Computed values

Formula & Space group & System & Method & Remark & Result \\
\hline
non-crystalline HfO$_2$ layer over a non-crystalline Al$_2$O$_3$ underlayer & - & Al atom (bonded to 5 O at 1.71 to 2.08 Å; 3.2 Å from the defect's centre; 0.8 Å into the amorphous Al2O3 from the interface) at an O vacancy (charge +2; 0.1 Å into the amorphous Al2O3 from the interface) in a stack & HSE06 ΔSCF & atoms' shifts narrowly missed their lab check; one small model of the interface; includes a wider rearrangement of the stack; atoms move off their sites; a lower structure may be missing; the frozen core made Al's shifts 12% off in test molecules & core-level Al 2p binding-energy shift (relative to the mean line inside the amorphous Al2O3 without the defect) -0.15 eV \\
wurtzite AlN & - & pair made of substitutional Sc on the Al site and interstitial N (Sc$_\text{Al}$–N$_\text{i}$), charge -3, atom: Al with 5 N at 1.92 to 2.04 Å, 1.9 Å from the defect & PBEsol ΔSCF on r²SCAN geometries & such values missed their lab check, which had only other elements & core-level Al 2p binding-energy shift (relative to the perfect crystal) -1.82 eV \\
non-crystalline Al$_2$O$_3$ layer over a non-crystalline InGaZnO$_4$ underlayer & - & Al atom (bonded to 4 O at 1.76 to 2.19 Å and 1 S at 2.16 Å; bonded to the added S; 3.1 Å into the amorphous Al2O3 from the interface) at an O vacancy with added S (charge 0; 5.3 Å into the amorphous Al2O3 from the interface) in a stack & PBEsol ΔSCF on HSE06 geometries & atoms' shifts narrowly missed their lab check; one small model of the interface; the frozen core made Al's shifts 12% off in test molecules & core-level Al 2p binding-energy shift (relative to the mean line inside the amorphous Al2O3 without the defect) -0.18 eV; initial-state part of the Al 2p shift (relative to the mean line inside the amorphous Al2O3 without the defect) 0.11 eV; final-state (screening) part of the Al 2p shift (relative to the mean line inside the amorphous Al2O3 without the defect) -0.29 eV \\
(110) In$_{0.5}$Ga$_{0.5}$As capped with Al$_2$O$_3$ & - & Al atom (bonded to 1 F at 1.74 Å and 4 O at 1.82 to 1.89 Å; bonded to the added F; 2.4 Å into the amorphous Al2O3 from the interface) at an As dangling bond (backed by two Ga and one In) with added F (charge 0; 0.3 Å into the amorphous Al2O3 from the interface) in a stack & r²SCAN ΔSCF on HSE06 geometries & atoms' shifts narrowly missed their lab check; one small model of the interface; the alloy is an ordered stand-in; the passivant doesn't stay bonded at the defect; the defect has rebonded away from its first site; the frozen core made Al's shifts 12% off in test molecules & core-level Al 2p binding-energy shift (relative to the same atom without the defect) -0.47 eV \\
Ti$_3$AlC(001)/a-HfO$_2$/Ti$_3$AlC(001) stack & - & Al atom (bonded to 8 Ti at 2.69 to 3.12 Å, 1 Hf at 2.79 Å and 1 La at 3.18 Å; bonded to the added La; in the electrode's outer plane) at La on Hf's site (2.7 Å into the amorphous HfO2 from the electrode's outer plane) in a stack & LAK ΔSCF on r²SCAN geometries & atoms' shifts narrowly missed their lab check; one small model of the interface; the stack's own moments are left out; the frozen core made Al's shifts 12% off in test molecules & core-level Al 2p binding-energy shift (relative to the mean line inside the electrode without the defect) -0.62 eV \\
amorphous ZrO2 on amorphous Al2O3 & - & Al atom (bonded to 4 O at 1.77 to 1.87 Å and 1 Al at 2.80 Å; 1.9 Å from the defect's centre; 3.8 Å into the amorphous Al2O3 from the interface) at an O vacancy (charge 0; 4.2 Å into the amorphous Al2O3 from the interface) in a stack & HSE06 ΔSCF & atoms' shifts narrowly missed their lab check; one small model of the interface; the frozen core made Al's shifts 12% off in test molecules & core-level Al 2p binding-energy shift (relative to the same atom without the defect) -0.17 eV \\
monoclinic HfO$_2$ & - & pair made of substitutional Al on the Hf site and Cu at an interstitial site (Al$_\text{Hf}$–Cu$_\text{i}$), charge 0, atom: Al with 5 O at 1.79 to 2.04 Å and 1 Cu at 2.42 Å, part of the defect & r²SCAN ΔSCF & such values missed their lab check, which had only other elements & core-level Al 2p binding-energy shift (relative to Al on Hf's site at charge -1) -0.04 eV; initial-state part of the Al 2p shift (relative to Al on Hf's site at charge -1) 0.06 eV; final-state (screening) part of the Al 2p shift (relative to Al on Hf's site at charge -1) -0.10 eV \\
pseudomorphic Al0.25Ga0.75N on GaN(0001) & - & Al atom (bonded to 4 N at 1.84 to 2.21 Å; 2.7 Å from the defect's centre; 0.8 Å into the Al0.25Ga0.75N from the interface at the Ga face (0001) of GaN) at an N vacancy (charge +3; 3.5 Å into the Al0.25Ga0.75N from the interface at the Ga face (0001) of GaN) in a stack & PBEsol ΔSCF on HSE06 geometries & atoms' shifts narrowly missed their lab check; one small model of the interface; the alloy is an ordered stand-in; the frozen core made Al's shifts 12% off in test molecules & core-level Al 2p binding-energy shift (relative to the mean line inside the Al0.25Ga0.75N without the defect) 1.46 eV; initial-state part of the Al 2p shift (relative to the mean line inside the Al0.25Ga0.75N without the defect) 1.50 eV; final-state (screening) part of the Al 2p shift (relative to the mean line inside the Al0.25Ga0.75N without the defect) -0.04 eV \\
zinc-blende ZnSe & #216 & pair made of substitutional Al on the Zn site and substitutional Li on the Zn site (Al$_\text{Zn}$–Li$_\text{Zn}$), charge 0, atom: Al with 4 Se at 2.37 to 2.42 Å, part of the defect & HSE06 ΔSCF on r²SCAN geometries & such values missed their lab check, which had only other elements & core-level Al 2p binding-energy shift (relative to Al on Zn's site at charge +1) -0.39 eV \\
non-crystalline Al$_2$O$_3$ layer over a non-crystalline SiO$_2$ underlayer & - & Al atom (bonded to 3 O at 1.80 Å; 1.8 Å from the defect's centre; 2.2 Å into the amorphous Al2O3 from the interface) at an O vacancy (charge +1; spin moment 1 μB; 2.6 Å into the amorphous Al2O3 from the interface) in a stack & r²SCAN ΔSCF on HSE06 geometries & atoms' shifts narrowly missed their lab check; one small model of the interface; the mean of any spin-split line; the frozen core made Al's shifts 12% off in test molecules; not converged with the cell's size & core-level Al 2p binding-energy shift (relative to the same atom without the defect) 0.10 eV \\
α-quartz SiO$_2$ & #154 & pair made of substitutional Al on the Si site and Na at an interstitial site (Al$_\text{Si}$–Na$_\text{i}$), charge 0, atom: Al with 4 O at 1.70 to 1.77 Å, part of the defect & HSE06 ΔSCF on r²SCAN geometries & such values missed their lab check, which had only other elements & core-level Al 2p binding-energy shift (relative to Al on Si's site at charge -1) 1.25 eV \\
Al2O3 on Si(001) & - & Al atom (bonded to 4 O at 1.72 to 1.90 Å; 3.2 Å from the defect's centre; 5.9 Å into the amorphous Al2O3 from the other interface) at an O vacancy (charge +2; 6.7 Å into the amorphous Al2O3 from the interface) in a stack & r²SCAN ΔSCF on HSE06 geometries & atoms' shifts narrowly missed their lab check; one small model of the interface; includes a wider rearrangement of the stack; atoms move off their sites; a final state kept from drawing electrons into an empty level; the frozen core made Al's shifts 12% off in test molecules & core-level Al 2p binding-energy shift (relative to the mean line inside the amorphous Al2O3 without the defect) 0.85 eV \\
(0001) GaN capped with Al$_2$O$_3$ & - & Al atom (bonded to 4 O at 1.76 to 1.81 Å; 2.3 Å from the defect's centre; 4.7 Å into the amorphous Al2O3 from the interface at the Ga face (0001) of GaN) at interstitial H (charge +1; 2.6 Å into the amorphous Al2O3 from the interface at the Ga face (0001) of GaN) in a stack & HSE06 ΔSCF & atoms' shifts narrowly missed their lab check; one small model of the interface; the glass has partly ordered; the frozen core made Al's shifts 12% off in test molecules & core-level Al 2p binding-energy shift (relative to the same atom without the defect) 0.94 eV \\
non-crystalline Al$_2$O$_3$ layer over a non-crystalline InGa$_3$Zn$_2$O$_8$ underlayer & - & Al atom (bonded to 4 O at 1.76 to 1.88 Å and 1 N at 1.98 Å; bonded to the added N; 3.2 Å into the amorphous Al2O3 from the interface) at an O vacancy with added N (charge +5; 5.0 Å into the amorphous Al2O3 from the interface) in a stack & r²SCAN ΔSCF on HSE06 geometries & atoms' shifts narrowly missed their lab check; one small model of the interface; includes a wider rearrangement of the stack; atoms move off their sites; the frozen core made Al's shifts 12% off in test molecules & core-level Al 2p binding-energy shift (relative to the same atom without the defect) 1.08 eV \\
non-crystalline Al$_2$O$_3$ layer over a non-crystalline In$_3$GaZn$_2$O$_8$ underlayer & - & Al atom (bonded to 4 O at 1.71 to 1.84 Å; 2.7 Å from the defect's centre; 0.2 Å into the amorphous In3GaZn2O8 from the interface) at an O vacancy (charge +2; 1.2 Å into the amorphous Al2O3 from the interface) in a stack & HSE06 ΔSCF & atoms' shifts narrowly missed their lab check; one small model of the interface; includes a wider rearrangement of the stack; the frozen core made Al's shifts 12% off in test molecules; includes this model's interface dipole & core-level Al 2p binding-energy shift (relative to the mean line inside the amorphous Al2O3 without the defect) -0.07 eV \\
Mo(110)–amorphous Al$_2$O$_3$–Mo(110) junction with O added at an areal density of 6.2 nm⁻² & - & Al atom (bonded to 3 O at 1.72 to 1.77 Å and 1 C at 1.89 Å; bonded to the added C; 2.8 Å into the amorphous Al2O3 from the electrode's outer plane) at C on O's site (0.9 Å outside the electrode's outer plane) in a stack & LAK ΔSCF on r²SCAN geometries & atoms' shifts narrowly missed their lab check; one small model of the interface; the stack has a lower, rebuilt form; includes a wider rearrangement of the stack; atoms move off their sites; the frozen core made Al's shifts 12% off in test molecules & core-level Al 2p binding-energy shift (relative to the same atom without the defect) -1.03 eV \\
wurtzite GaN & P63mc & Al on Ga's site next to Cd on Ga's site, charge -1, atom: Al with 4 N at 1.84 to 1.91 Å, part of the defect & PBEsol ΔSCF on r²SCAN geometries & such values missed their lab check, which had only other elements & core-level Al 2p binding-energy shift (relative to Al on Ga's site at charge 0) -0.55 eV \\
TaN(001)/a-Al$_2$O$_3$/TaN(001) stack & - & Al atom (bonded to 3 O at 1.85 to 1.90 Å and 1 Ta at 2.71 Å; 2.4 Å into the amorphous Al2O3 from the electrode's outer plane) in a stack & LAK ΔSCF on r²SCAN geometries & atoms' shifts narrowly missed their lab check; one small model of the interface; the stack has a lower, rebuilt form; the shift's zero is unsure by a few tenths of an eV; the frozen core made Al's shifts 12% off in test molecules & core-level Al 2p binding-energy shift (relative to the mean line 3 to 5.5 Å from the metal in the amorphous Al2O3) -1.48 eV \\
h-BN & P63/mmc & Al on B's site next to a vacancy of N, at the measured lattice, charge +1, atom: Al with 3 N at 1.77 to 2.14 Å, part of the defect & PBEsol ΔSCF on r²SCAN geometries & such values missed their lab check, which had only other elements & core-level Al 2p binding-energy shift (relative to Al on B's site at charge 0) 1.81 eV \\
non-crystalline Al$_2$O$_3$ layer over a non-crystalline InGaZn$_4$O$_7$ underlayer & - & Al atom (bonded to 4 O at 1.70 to 1.80 Å; 2.7 Å from the defect's centre; 1.4 Å into the amorphous InGaZn4O7 from the interface) at an O vacancy with added N (charge +2; spin moment 1 μB; 0.6 Å into the amorphous InGaZn4O7 from the interface) in a stack & PBEsol ΔSCF on HSE06 geometries & atoms' shifts narrowly missed their lab check; one small model of the interface; the mean of any spin-split line; includes a wider rearrangement of the stack; the frozen core made Al's shifts 12% off in test molecules; includes this model's interface dipole & core-level Al 2p binding-energy shift (relative to the mean line inside the amorphous Al2O3 without the defect) 0.24 eV \\
β-Ga2O3 & C2/m & Al on Ga's site next to Mg on Ga's site, charge -1, on the Ga site with 6 O at 1.94 to 2.08 Å, atom: Al with 6 O at 1.83 to 2.04 Å, part of the defect & HSE06 ΔSCF on r²SCAN geometries & such values missed their lab check, which had only other elements & core-level Al 2p binding-energy shift (relative to Al on Ga's site at charge 0) -0.53 eV \\
Si-I & - & pair made of an Al substitutional and Ni at an interstitial site (Al$_\text{Si}$–Ni$_\text{i}$), charge -1, atom: Al with 4 Si at 2.38 to 2.48 Å and 1 Ni at 2.39 Å, part of the defect & HSE06 ΔSCF on r²SCAN geometries & such values missed their lab check, which had only other elements; one k-point can split like atoms by about 0.3 eV & core-level Al 2p binding-energy shift (relative to Al on Si's site at charge -1) 0.11 eV \\
rutile GeO$_2$ & - & pair made of substitutional Al on the Ge site and substitutional F on the O site (Al$_\text{Ge}$–F$_\text{O}$), charge 0, atom: Al with 5 O at 1.82 to 1.90 Å and 1 F at 1.94 Å, part of the defect & PBEsol ΔSCF on r²SCAN geometries & such values missed their lab check, which had only other elements & core-level Al 2p binding-energy shift (relative to Al on Ge's site at charge -1) 0.71 eV \\
corundum (Al$_2$O$_3$) & - & pair made of substitutional Ca on the Al site and an Al vacancy (Ca$_\text{Al}$–V$_\text{Al}$), charge -2, atom: Al with 6 O at 1.82 to 2.35 Å, 3.7 Å from the defect & r²SCAN ΔSCF & such values missed their lab check, which had only other elements & core-level Al 2p binding-energy shift (relative to the perfect crystal) 0.09 eV; initial-state part of the Al 2p shift (relative to the perfect crystal) 0.11 eV; final-state (screening) part of the Al 2p shift (relative to the perfect crystal) -0.02 eV \\